Calculated properties

[DFT-PBEsol] CuTi4 (I4/mmm, no. 139): density of states within about 0.2 eV of the Fermi level = 1.107 states/eV per atom, shear modulus (Hill average) = 48.89 GPa, Young's modulus (Hill average) = 129.5 GPa, elastic constant C11 = 190.3 GPa, elastic constant C12 = 65.51 GPa, elastic constant C13 = 108.1 GPa
[DFT-HSE06] Al3CuBa (I4mm, no. 107): density of states within about 0.2 eV of the Fermi level = 0.376 states/eV per atom